LDA+U predicts that the neutral Li self-interstitial (Li_{i}) in lithium chromate in No. 63 (supercell of 28 atoms) has a total spin magnetic moment of the cell of 1.001 μ_B and a maximum site-projected spin moment of 0.682 μ_B.